1. Ga8P3As5 (P2), -2.25% uniaxial strain along [100]: r²SCAN hole conductivity effective mass (directional harmonic mean) 0.173 m0, E(ε) − E(0) 4.841 meV per atom, σ (uniaxial, tension positive) -3.135 GPa
2. monoclinic AlGaCu2O4 (P2/m), at p = 2.5 GPa: PBE (remark: doubtful) hole conductivity effective mass (directional harmonic mean) 1.102 m0
3. 18R-zinc sulfide, under uniaxial strain of +1% in the [0001] direction, other dimensions fixed: WC hole conductivity effective mass (directional harmonic mean) 0.430 m0 [expt.: unstrained ZnS (phase not stated): hole mass = 0.57 m_e (weighted average)]
4. orthorhombic HfZrSc2O7 (Cmc21): TPSS hole conductivity effective mass (directional harmonic mean) 1.492 m0
5. CdSn2GeO4 (Cm), at 3 GPa: optB88-vdW (remark: doubtful) hole conductivity effective mass (directional harmonic mean) 1.569 m0
6. InGa3O6 (Cm), -2% biaxial strain in the (010) plane: PBE (remark: doubtful) hole conductivity effective mass (directional harmonic mean) 1.303 m0
7. cubic strontium stannate (Pm-3m): WC (remark: doubtful) hole conductivity effective mass (directional harmonic mean) 1.010 m0
8. monoclinic Zn3MgO4 (Cm): PBEsol hole conductivity effective mass (directional harmonic mean) 0.634 m0
9. rhombohedral BiTl3Se3 (R3m): GLLB-SC hole conductivity effective mass (directional harmonic mean) 0.494 m0
10. ZrNCl (R-3m), -4.5% biaxial strain in the (0001) plane: r²SCAN hole conductivity effective mass (directional harmonic mean) 0.779 m0
11. orthorhombic ZrHfSi2O8 (Amm2), at p = 3 GPa: rev-vdW-DF2 hole conductivity effective mass (directional harmonic mean) 1.273 m0
12. Cs2AgTaS4 (Fddd): PBEsol hole conductivity effective mass (directional harmonic mean) 1.591 m0
13. hexagonal boron nitride, uniaxially strained by +0.8% along [11-20]: LDA (remark: doubtful) hole conductivity effective mass (directional harmonic mean) 0.886 m0
14. Ga4AlSbAs4 (I-4m2): r2SCAN+D3(BJ) hole conductivity effective mass (directional harmonic mean) 0.143 m0
15. orthorhombic AlB3N4 (Imm2), at p = 3 GPa: GLLB-SC (remark: doubtful) hole conductivity effective mass (directional harmonic mean) 1.315 m0
16. CuBiSbCl (P3m1): GLLB-SC (remark: doubtful) hole conductivity effective mass (directional harmonic mean) 0.196 m0
17. trigonal selenium (P3121), biaxially strained by +1.5% in the (0001) plane, cell otherwise fixed: PBE+D3(BJ) hole conductivity effective mass (directional harmonic mean) 0.255 m0 [expt.: unstrained Se (trigonal, P3121): hole mass = 1.4 m_e (density-of-states)]
18. tetragonal Sn2CaPbO6 (I-42m): r²SCAN (remark: doubtful) hole conductivity effective mass (directional harmonic mean) 1.280 m0
19. hexagonal Al2Zn2O5 (P63/mmc), at p = 4 GPa: PBEsol hole conductivity effective mass (directional harmonic mean) 1.154 m0
20. trigonal B2AlAsSb2 (P3m1): r²SCAN hole conductivity effective mass (directional harmonic mean) 0.230 m0
21. monoclinic WO3 (P21/c), -0.8% uniaxial strain along [100]: PBE (remark: doubtful) hole conductivity effective mass (directional harmonic mean) 1.712 m0
22. tetragonal SnZrCa2O6 (I4/m): PBE (remark: doubtful) hole conductivity effective mass (directional harmonic mean) 1.508 m0
23. trigonal Pt2SnS6 (P-31m), -1% (0001) biaxial strain: PBE+D3(BJ) hole conductivity effective mass (directional harmonic mean) 0.795 m0, E(ε) − E(0) 2.365 meV per atom, average in-plane normal stress (+ tensile, − compressive) -1.852 GPa
24. cubic Li8Se3O (Pm-3m), using the Li8S3O cell parameters: revPBE (remark: doubtful) hole conductivity effective mass (directional harmonic mean) 0.804 m0